Computed values

Task: estimate the RPBE result for Mn_5/CoSi2(111) (bare, Si-Co-Si-terminated) (unreacted with the surface) (remark: the same calculation in r2SCAN+rVV10 missed its lab check; the heaped form may be barely stable, or a saddle; the flat form isn't level).
Answer: energy change on going from the flat-lying to the heaped or upright form 2.16 eV